According to r²SCAN, ordered AgTe0.25S1.75 (R3) has a photon-energy span of the optically clear window above the lowest-lying plasmon mode of 0.00 eV, a hyperbolic bandwidth of 0.00 eV, a chroma of 12, a CIELAB lightness of 41, an a* (CIE 1976 L*a*b*) of -6 and a b* value of -11.
At the r²SCAN level, half-Heusler MgNiSb shows a photon-energy span of the optically clear window above the lowest-lying plasmon mode of 0.00 eV, a hyperbolic bandwidth of 0.00 eV, a chroma of 42, a CIELAB lightness of 52, an a* (CIE 1976 L*a*b*) of 36 and a b* value of -20.
At the r²SCAN level, CaCu2O4Sr (Amm2) shows a photon-energy span of the optically clear window above the lowest-lying plasmon mode of 0.57 eV, a hyperbolic bandwidth of 2.17 eV, a chroma of 23, a CIELAB lightness of 66, an a* (CIE 1976 L*a*b*) of 0.00 and a b* value of 23.
According to r²SCAN, Li3O4Os (Cmmm) has a photon-energy span of the optically clear window above the lowest-lying plasmon mode of 0.00 eV, a hyperbolic bandwidth of 0.54 eV, a chroma of 21, a CIELAB lightness of 55, an a* (CIE 1976 L*a*b*) of 21 and a b* value of 4.
According to r²SCAN, CuLiS4 (P2/m) has a photon-energy span of the optically clear window above the lowest-lying plasmon mode of 0.28 eV, a hyperbolic bandwidth of 0.40 eV, a chroma of 28, a CIELAB lightness of 60, an a* (CIE 1976 L*a*b*) of 6 and a b* value of 28.
According to r²SCAN, BeCu2Zn (Fm-3m) has a photon-energy span of the optically clear window above the lowest-lying plasmon mode of 0.01 eV, a hyperbolic bandwidth of 0.00 eV, a chroma of 30, a CIELAB lightness of 98, an a* (CIE 1976 L*a*b*) of -11 and a b* value of 27.
According to r2SCAN+rVV10, SrBiI (I4/mmm) has a photon-energy span of the optically clear window above the lowest-lying plasmon mode of 0.01 eV, a hyperbolic bandwidth of 2.09 eV, a chroma of 51, a CIELAB lightness of 79, an a* (CIE 1976 L*a*b*) of 4 and a b* value of 51.
At the r²SCAN level, BiO2Y2 (I4/mmm) shows a photon-energy span of the optically clear window above the lowest-lying plasmon mode of 0.40 eV, a hyperbolic bandwidth of 1.96 eV, a chroma of 47, a CIELAB lightness of 69, an a* (CIE 1976 L*a*b*) of 28 and a b* value of 38.
According to r²SCAN, BaTh4P5 (R-3m) has a photon-energy span of the optically clear window above the lowest-lying plasmon mode of 0.09 eV, a hyperbolic bandwidth of 0.01 eV, a chroma of 3, a CIELAB lightness of 59, an a* (CIE 1976 L*a*b*) of 1 and a b* value of -3.
At the r2SCAN+rVV10 level, Se4ThY2 (Cmmm) shows a photon-energy span of the optically clear window above the lowest-lying plasmon mode of 0.00 eV, a hyperbolic bandwidth of 0.00 eV, a chroma of 22, a CIELAB lightness of 38, an a* (CIE 1976 L*a*b*) of 7 and a b* value of -21.
At the r2SCAN+rVV10 level, AgF6Hg2Sb (P-31m) shows a photon-energy span of the optically clear window above the lowest-lying plasmon mode of 0.31 eV, a hyperbolic bandwidth of 1.84 eV, a chroma of 2, a CIELAB lightness of 74, an a* (CIE 1976 L*a*b*) of 2 and a b* value of 1.
At the r²SCAN level, Au2In2Li3Na (P-4m2) shows a photon-energy span of the optically clear window above the lowest-lying plasmon mode of 0.00 eV, a hyperbolic bandwidth of 0.00 eV, a chroma of 38, a CIELAB lightness of 92, an a* (CIE 1976 L*a*b*) of -10 and a b* value of 37.
At the r²SCAN level, CuLiSb (P63mc) shows a photon-energy span of the optically clear window above the lowest-lying plasmon mode of 0.00 eV, a hyperbolic bandwidth of 0.06 eV, a chroma of 45, a CIELAB lightness of 77, an a* (CIE 1976 L*a*b*) of 12 and a b* value of 44.
According to r2SCAN+rVV10, INiSe (Pmmn) has a photon-energy span of the optically clear window above the lowest-lying plasmon mode of 0.00 eV, a hyperbolic bandwidth of 0.42 eV, a chroma of 8, a CIELAB lightness of 74, an a* (CIE 1976 L*a*b*) of 2 and a b* value of 8.
According to r2SCAN+rVV10, LiTe (Cmcm) has a photon-energy span of the optically clear window above the lowest-lying plasmon mode of 0.24 eV, a hyperbolic bandwidth of 2.41 eV, a chroma of 3, a CIELAB lightness of 68, an a* (CIE 1976 L*a*b*) of 0.00 and a b* value of -3.
According to r²SCAN, Y2BiTh2O6 (I4/mmm) has a photon-energy span of the optically clear window above the lowest-lying plasmon mode of 1.00 eV, a hyperbolic bandwidth of 1.47 eV, a chroma of 17, a CIELAB lightness of 38, an a* (CIE 1976 L*a*b*) of 1 and a b* value of -17.